formula  system  functional  remark  result
bare Ru(0001) surface  reaction HfCp(NMe2)3 → C11H22HfN3* + H* (by C-H scission; HfCp(NMe2)3 = (cyclopentadienyl)tris(dimethylamido)hafnium) at a full inhibitor layer of butanal (bound by butanal → C4H7O* + ½ H2; 3.8 per nm²), in-plane cell area 1.57 nm²  r²SCAN+rVV10  an unconfirmed saddle  C–H distance between the reacting atoms in the transition state 1.81 Å; H–Ru distance between the reacting atoms in the transition state 1.79 Å; C–Ru distance between the reacting atoms in the transition state 3.52 Å
bare W(110) surface  reaction HfCp(NMe2)3 → C11H22HfN3* + H* (by C-H scission; HfCp(NMe2)3 = (cyclopentadienyl)tris(dimethylamido)hafnium) at a full inhibitor layer of acetylacetone (enol) (bound by Hacac → C5H7O2* + ½ H2; 2.7 per nm²), in-plane cell area 1.48 nm²  r²SCAN+rVV10  -  C–H distance between the reacting atoms in the transition state 1.93 Å; H–W distance between the reacting atoms in the transition state 1.90 Å; C–W distance between the reacting atoms in the transition state 3.53 Å
bare Cu(111) surface  reaction Ta(NMe2)5 → C10H29N5Ta* + H* (by C-H scission; Ta(NMe2)5 = pentakis(dimethylamido)tantalum) at a full inhibitor layer of acetic acid (bound by AcOH → C2H3O2* + ½ H2; 6.7 per nm²), in-plane cell area 1.48 nm²  r²SCAN+rVV10  the inhibitors move aside, over an unknown barrier  C–H distance between the reacting atoms in the transition state 1.82 Å; H–Cu distance between the reacting atoms in the transition state 2.24 Å; C–Cu distance between the reacting atoms in the transition state 3.33 Å